Calculated properties

Within r2SCAN, Co substituting for Al at the Σ7 (321)[-111] symmetric tilt grain boundary in CsCl-type NiAl (1.09 solute atoms per nm²) is found to have a nearest-neighbour Co–Ni spacing (minimum) of 2.40 Å, a nearest-neighbour Co–Al spacing (minimum) of 2.49 Å, a q_Bader(Co solute) of -0.08 e, a segregation-induced normal expansion of the grain boundary, relative to the undecorated boundary of -0.01 Å and a Co solute magnetic moment of 1.88 Bohr magnetons. Within r2SCAN on HSE06 geometries, Te on P's site next to a vacancy of P in zinc-blende GaP (space group F-43m) (charge +1, spin 1/2, about C1 symmetry, nucleus: P with 4 Ga at 2.33 to 2.37 Å, 2.37 Å from the atom with the most spin) (remark: this charge is never the stable one) is found to have a spin density integrated over the atom's Voronoi cell of 0.063 electrons. Within r2SCAN, the (Sn_Hf + Sn_Hf) complex in baddeleyite-type hafnium(IV) oxide (in the q = -2 charge state) is found to have a Bader charge on a single O atom at 3.1 Å from the defect centre, the higher of 2 distinct values there of -1.29 e, an avg. Bader charge (3 O sites, 3.2 Å from defect center) of -1.31 e, a net atomic charge from Bader analysis for one O atom 3.5 Å from the center of the defect of -1.34 e, a net atomic charge from Bader analysis for one O atom 3.9 Å from the center of the defect of -1.35 e, a net atomic charge from Bader analysis for one O atom 4.1 Å from the center of the defect of -1.33 e and a net atomic charge from Bader analysis for one O atom 4.4 Å from the center of the defect of -1.34 e. atomic Cl adsorbed on Si-terminated tetragonal MoSi2(112) precovered with 2.4 (CH3)3CN per nm² (1.65 nm² cell) was studied in optB88-vdW//rev-vdW-DF2 (remark: the same calculation in rev-vdW-DF2 missed its lab check on clean surfaces), where its adsorption energy E_ads (negative = bound) equals -3.76 eV. Within DD-PBE0 on HSE06 geometries, the (V_O + Hf_La) complex in hexagonal lanthanum sesquioxide (charge 0, spin 1/2, on the O site with 4 La at a mean 2.39 Å, about Cs symmetry, nucleus: La with 6 O at 2.37 to 2.79 Å, with the most spin, mean of 2 alike) (remark: this charge is never the stable one) is found to have a spin density integrated over the atom's Voronoi cell of 0.131 electrons. a regular Si-O bond near the interface of HfO2/nitrided SiO2 on Si(001) (1.4 Å into the amorphous SiO2 from interface 2, the first interface of SiO2 with HfO2, total charge 0, reaction: Si-O + H2 → Si-H + H-O) was studied in HISS (remark: one path at one site in one model; an end point may not be fully relaxed; the reactants have a lower arrangement; not checked against measurements), where its initial-state energy relative to the isolated neutral site and gas-phase H2 equals 0.15 eV. Within r2SCAN ΔSCF, the (S_As + Ga_As) complex in zincblende gallium monoarsenide (charge -1, atom: S with 4 Ga at 2.42 to 2.59 Å, part of the defect) (remark: such values missed their lab check, which had only other elements; one k-point can split like atoms by about 0.3 eV) is found to have a S 2p XPS chemical shift vs. S on the As site (q = +1) of -0.58 eV, a S 2p initial-state CLS vs. S_As (q = +1) of -0.58 eV and a final-state screening term in ΔE_B(S 2p) relative to S_As(q = +1) of 0.00 eV. Within HSE06 ΔSCF on r2SCAN+rVV10 geometries, an S atom (in ClOS; bonded to O and Cl, and to O of the surface) of reacted SOCl2 (split into ClOS (on O and Zr) and Cl (on Zr)) on bare monoclinic ZrO2(-111) (coverage 0.75 per nm²) (remark: its lab check passed, but had no case like this; other products may be lower; less sure, as electrons probably drifted into a level that the hole pulls down) is found to have an E_B(S 2p3/2) (adsorbate-free surface E_vac = 0, calibrated to one experimental line) of 172.94 eV. Within HSE06-D3(BJ)//r2SCAN+rVV10, the reaction Li* + F* + 2 NMe3(g) → Li vacancy + LiF(NMe3)2(g) at a top Li atom (originally bonded to 5 F) on (100) facet of LiF (cell area 1.18 nm²) (remark: not checked against measurements) is found to have an energy change of the overall reaction per etched atom of 2.55 eV. the transition state of the gas-phase protolysis Pt(CH3O)(CH3)2Cp + CH3OH → Pt(CH3O)2(CH3)Cp + CH4 (singlet reaction channel) was studied in ωB97X-D3(BJ), where its Pt-C distance (breaking bond) equals 2.27 Å, its Mayer bond index of the breaking Pt···C bond equals 0.53, its H-O distance (breaking bond) equals 1.40 Å, its Mayer bond index of the breaking H···O bond equals 0.29, its forming Pt–O bond length equals 2.13 Å and its MBO of the forming Pt–O bond equals 0.41. the aqueous cleavage of the Si-O bond of Si(OH)3-OAs(OH)2 (a cluster model of arsenic-doped oxide) by HF2⁻ with NH4⁺ (3 more waters included explicitly, 1 mol dm⁻³ etchant with its components already associated, proceeds associatively) was studied in LC-ωPBE-D3(BJ)/SMD//B3LYP-D4 (remark: this method missed its lab check; in ωB97M-V/SMD it lies below a neighboring minimum, so is no barrier from that side), where its free energy at 25 °C of the third activated complex (cleavage of the Si-O bond) with the separated reactants taken as zero equals 33.3 kJ mol⁻¹. Within r2SCAN, Mg at the coincidence interface of Ru(0001) with N-terminated TiN(111) (one solute atom per 1.01 nm², matched at 16:13 surface cells, rotated by 13.9°, TiN strained by 0.3% and 0.3%) (remark: this method missed its lab check; an idealized interface, with no sites tried inside the TiN) is found to have a solute-induced change in the work of separation per solute atom in the Rice-Wang model, solute on the Ru side after fracture (negative = embrittling) of 0.46 eV and a change in ideal work of separation per area, solute remaining on the Ru surface of 0.07 J m-2.